## CaTi(BO3)2 (#148)
r2SCAN meta-GGA results
energy separation ΔE to the next valence band: 0.29 eV

## Rb2Ni2TeO6 (#12)
HSE06 hybrid DFT results
largest absolute integrated magnetization in any Ni atomic sphere: 1.72 μ_B